Simulation summary

(0001) slab in vacuum with 7 cation layers cleaved from bulk wurtzite AlN (space group P6_3mc), 2×2 cell, with 3 × (OH⁻ added on the positive face and H⁺ added on the negative face), doped with 1 In for Al per 33 Å² cell, dopants in the outermost cation layer at the polarization's negative face | r²SCAN+rVV10 (remark: this method missed its lab check) | In dopant segregation energy referenced to the mid-film position, negative for favorable segregation -0.045 eV per In